DFT results

[r2SCAN] elemental silicon (Fd-3m), (111) cleavage through a layer of interstitial H, 15.61 H atoms/nm² (2 per primitive in-plane cell), charge-neutral supercell, cleaved between atomic layers 2.36 Å apart (remark: the guests by themselves already part the crystal): traction at a rigid opening displacement of 2.2 Å = 0.01 GPa
[r2SCAN] calcium difluoride (Fm-3m), cleavage fracture on (311) planes, CaF2-type, non-planar cut with the two halves interlocked by 0.82 Å, each terminated by fluorine (remark: this cut was chosen for its relaxed work, and a flat one may break fewer bonds): traction at a rigid opening displacement of 0.15 Å = 8.48 GPa, traction at a rigid opening displacement of 0.3 Å = 12.8 GPa, traction at a rigid opening displacement of 0.45 Å = 14.6 GPa, traction at a rigid opening displacement of 0.53 Å = 14.8 GPa, traction at a rigid opening displacement of 0.6 Å = 14.7 GPa, traction at a rigid opening displacement of 0.8 Å = 13.7 GPa
[r2SCAN] copper (Fm-3m), (111) cleavage through a layer of interstitial O, O areal density 4.52 nm⁻², i.e. 1 per 4 in-plane primitive cells, uncharged cell, interlayer spacing 2.06 Å at the cut: traction at a rigid opening displacement of 2.2 Å = 2.39 GPa
[r2SCAN] titanium disilicide (Fddd), cleavage fracture on (011) planes, C54-type structure, setting with b < a < c, cleavage between layers 2.08 Å apart, mixed Ti/Si termination on both faces (remark: r2SCAN probably overstates the clean faces' magnetism): traction at a rigid opening displacement of 0.15 Å = 17.4 GPa, traction at a rigid opening displacement of 0.3 Å = 26.9 GPa, traction at a rigid opening displacement of 0.45 Å = 31.0 GPa, traction at a rigid opening displacement of 0.54 Å = 31.5 GPa, traction at a rigid opening displacement of 0.6 Å = 31.3 GPa, traction at a rigid opening displacement of 0.8 Å = 28.3 GPa
[r2SCAN] Bi (R-3m), cleavage on the (0001) plane, A7 structure, cut between atomic planes 2.53 Å apart: traction at a rigid opening displacement of 0.15 Å = 0.86 GPa, traction at a rigid opening displacement of 0.3 Å = 1.36 GPa, traction at a rigid opening displacement of 0.45 Å = 1.65 GPa, traction at a rigid opening displacement of 0.6 Å = 1.80 GPa, traction at a rigid opening displacement of 0.69 Å = 1.81 GPa, traction at a rigid opening displacement of 0.8 Å = 1.79 GPa
[r2SCAN] gallium mononitride (P6_3mc), cleavage fracture on (11-20) planes, WZ, layer spacing at cut 1.59 Å, both faces Ga–N terminated: traction at a rigid opening displacement of 0.15 Å = 23.0 GPa, traction at a rigid opening displacement of 0.3 Å = 34.5 GPa, traction at a rigid opening displacement of 0.45 Å = 38.2 GPa, traction at a rigid opening displacement of 0.49 Å = 38.5 GPa, traction at a rigid opening displacement of 0.6 Å = 37.6 GPa, traction at a rigid opening displacement of 0.8 Å = 32.9 GPa
[PBEsol] cobalt metal (P6_3/mmc), cleavage fracture on (0001) planes, bulk interplanar distance at the cut d = 1.98 Å: traction at a rigid opening displacement of 0.15 Å = 21.1 GPa, traction at a rigid opening displacement of 0.3 Å = 31.4 GPa, traction at a rigid opening displacement of 0.45 Å = 35.7 GPa, traction at a rigid opening displacement of 0.54 Å = 36.3 GPa, traction at a rigid opening displacement of 0.6 Å = 36.1 GPa, traction at a rigid opening displacement of 0.8 Å = 32.9 GPa
[r2SCAN] aluminium (Fm-3m), (111) cleavage with Ti replacing Al atoms at the fracture plane, Ti areal density 3.63 nm⁻², i.e. 1 per 4 in-plane primitive cells, uncharged cell, interlayer spacing 2.30 Å at the cut: traction at a rigid opening displacement of 0.25 Å = 11.6 GPa, traction at a rigid opening displacement of 0.45 Å = 14.9 GPa, traction at a rigid opening displacement of 0.52 Å = 15.2 GPa, traction at a rigid opening displacement of 0.65 Å = 14.7 GPa, traction at a rigid opening displacement of 0.9 Å = 12.2 GPa, traction at a rigid opening displacement of 1.4 Å = 7.30 GPa
[r2SCAN+rVV10] Sb2Te3 (R-3m), cleavage on the (0001) plane, tetradymite structure, cut between atomic planes 2.98 Å apart, with Te outermost on both sides: traction at a rigid opening displacement of 0.15 Å = 0.50 GPa, traction at a rigid opening displacement of 0.3 Å = 0.82 GPa, traction at a rigid opening displacement of 0.45 Å = 1.07 GPa, traction at a rigid opening displacement of 0.6 Å = 1.20 GPa, traction at a rigid opening displacement of 0.8 Å = 1.28 GPa, traction at a rigid opening displacement of 0.96 Å = 1.31 GPa
[r2SCAN] trisilicon tetranitride (P6_3/m), cleavage fracture on (10-11) planes, β-Si3N4-type structure, cut between atomic planes 0.26 Å apart, with N outermost on both sides: traction at a rigid opening displacement of 1.4 Å = 27.5 GPa, traction at a rigid opening displacement of 1.9 Å = 7.00 GPa, traction at a rigid opening displacement of 2.6 Å = 2.15 GPa, traction at a rigid opening displacement of 3.6 Å = 0.53 GPa
[r2SCAN] molybdenum (Im-3m), cleavage fracture on (111) planes, bulk interplanar distance at the cut d = 0.91 Å: traction at a rigid opening displacement of 0.15 Å = 19.9 GPa, traction at a rigid opening displacement of 0.3 Å = 32.3 GPa, traction at a rigid opening displacement of 0.45 Å = 39.3 GPa, traction at a rigid opening displacement of 0.6 Å = 42.3 GPa, traction at a rigid opening displacement of 0.67 Å = 42.6 GPa, traction at a rigid opening displacement of 0.8 Å = 41.7 GPa
[r2SCAN] boron nitride (F-43m), cleavage fracture on (110) planes, boron and nitrogen in the top layer of each fracture surface, split between planes spaced 1.28 Å apart: traction at a rigid opening displacement of 1.4 Å = 24.6 GPa, traction at a rigid opening displacement of 1.9 Å = 8.87 GPa, traction at a rigid opening displacement of 2.6 Å = 2.61 GPa, traction at a rigid opening displacement of 3.6 Å = 0.57 GPa